r²SCAN gives HfAg2RbF8 [C2/m, No. 12] an electric field gradient Vzz at Rb of -7.71 ×10²¹ V/m², a η of the EFG at Rb of 0.57, an unsigned quadrupole coupling constant (QCC) of Rb of 24.9 MHz, a highest ν_NQR(Rb) of 13.1 MHz, an electric field gradient Vzz at Ag of 9.47 ×10²¹ V/m² and a η of the EFG at Ag of 0.60. r²SCAN+U gives CeTl2CsBr6 [P21/c, No. 14] an electric field gradient Vzz at Cs of -6.23 ×10²¹ V/m², a η of the EFG at Cs of 0.42, an unsigned quadrupole coupling constant (QCC) of Cs of 0.517 MHz, a highest ν_NQR(Cs) of 0.109 MHz, an electric field gradient Vzz at Tl of 3.64 ×10²¹ V/m² and a η of the EFG at Tl of 0.25. r²SCAN gives Au6MgCa2 [P-3m1, No. 164] an electric field gradient Vzz at Ca of 0.68 ×10²¹ V/m², a η of the EFG at Ca of 0.00, an unsigned quadrupole coupling constant (QCC) of Ca of 0.669 MHz, a highest ν_NQR(Ca) of 0.143 MHz, an electric field gradient Vzz at Mg of -1.45 ×10²¹ V/m² and a η of the EFG at Mg of 0.00. r²SCAN+rVV10 gives LaBaNaCl6 [P-31c, No. 163] an electric field gradient Vzz at Na of -0.011 ×10²¹ V/m², a η of the EFG at Na of 0.00, an unsigned quadrupole coupling constant (QCC) of Na of 0.028 MHz, a highest ν_NQR(Na) of 0.014 MHz, an electric field gradient Vzz at Ba of 1.12 ×10²¹ V/m² and a η of the EFG at Ba of 0.00. r²SCAN predicts that Sc4Mo2Zn3C3 [C2/c] has an electric field gradient Vzz at Mo of 6.20 ×10²¹ V/m², a η of the EFG at Mo of 0.07, an unsigned quadrupole coupling constant (QCC) of Mo of 3.30 MHz and a highest ν_NQR(Mo) of 0.989 MHz. r²SCAN gives CoTi6Se2 [P-62m, No. 189] an electric field gradient Vzz at Co of 6.62 ×10²¹ V/m², a η of the EFG at Co of 0.00, an unsigned quadrupole coupling constant (QCC) of Co of 67.3 MHz, a highest ν_NQR(Co) of 14.4 MHz, an electric field gradient Vzz at Se of -5.22 ×10²¹ V/m² and a η of the EFG at Se of 0.00. r²SCAN gives TaZrN [P4/nmm, No. 129] an electric field gradient Vzz at Zr of -8.87 ×10²¹ V/m², a η of the EFG at Zr of 0.00, an unsigned quadrupole coupling constant (QCC) of Zr of 37.8 MHz, a highest ν_NQR(Zr) of 11.3 MHz, an electric field gradient Vzz at Ta of -9.24 ×10²¹ V/m² and a η of the EFG at Ta of 0.00. r²SCAN gives calcium-ferrite-type CaGa2O4 [Pnma, No. 62] an electric field gradient Vzz at Ca of -1.62 ×10²¹ V/m², a η of the EFG at Ca of 0.33, an unsigned quadrupole coupling constant (QCC) of Ca of 1.60 MHz and a highest ν_NQR(Ca) of 0.340 MHz. r²SCAN+rVV10 predicts that Bi4AuMg10 [I4/m, No. 87] has an electric field gradient Vzz at Bi of 4.11 ×10²¹ V/m², a η of the EFG at Bi of 0.56, an unsigned quadrupole coupling constant (QCC) of Bi of 41.9 MHz and a highest ν_NQR(Bi) of 6.81 MHz. r²SCAN predicts that ordered LaOBr0.25Cl0.75 [P4mm, No. 99] has an electric field gradient Vzz at Br of -0.70 ×10²¹ V/m², a η of the EFG at Br of 0.00, an unsigned quadrupole coupling constant (QCC) of Br of 5.26 MHz and a highest ν_NQR(Br) of 2.63 MHz. r²SCAN+rVV10 gives BiLiNa2 [P63/mmc, No. 194] an electric field gradient Vzz at Na of -0.34 ×10²¹ V/m², a η of the EFG at Na of 0.00, an unsigned quadrupole coupling constant (QCC) of Na of 0.853 MHz, a highest ν_NQR(Na) of 0.427 MHz, an electric field gradient Vzz at Li of 0.20 ×10²¹ V/m² and a η of the EFG at Li of 0.00. r²SCAN+rVV10 predicts that Lu5RbTe8 [C2/m, No. 12] has an electric field gradient Vzz at Rb of 2.53 ×10²¹ V/m², a η of the EFG at Rb of 0.88, an unsigned quadrupole coupling constant (QCC) of Rb of 8.15 MHz and a highest ν_NQR(Rb) of 4.57 MHz. r²SCAN gives Mo2VB2 [P4/mbm, No. 127] an electric field gradient Vzz at V of -0.92 ×10²¹ V/m², a η of the EFG at V of 0.00, an unsigned quadrupole coupling constant (QCC) of V of 1.15 MHz, a highest ν_NQR(V) of 0.247 MHz, an electric field gradient Vzz at Mo of -1.60 ×10²¹ V/m² and a η of the EFG at Mo of 0.76. r²SCAN predicts that In3Mo4Ti2C3 [C2/c, No. 15] has an electric field gradient Vzz at Ti of 1.11 ×10²¹ V/m², a η of the EFG at Ti of 0.76, an unsigned quadrupole coupling constant (QCC) of Ti of 6.66 MHz and a highest ν_NQR(Ti) of 1.34 MHz. r²SCAN gives V8BaO21 [P-1, No. 2] an electric field gradient Vzz at Ba of -8.44 ×10²¹ V/m², a η of the EFG at Ba of 0.87, an unsigned quadrupole coupling constant (QCC) of Ba of 48.2 MHz and a highest ν_NQR(Ba) of 27.0 MHz. r²SCAN gives ordered YIn0.5Al0.5 [P4/mmm, No. 123] an electric field gradient Vzz at Al of -0.13 ×10²¹ V/m², a η of the EFG at Al of 0.00, an unsigned quadrupole coupling constant (QCC) of Al of 0.465 MHz and a highest ν_NQR(Al) of 0.140 MHz.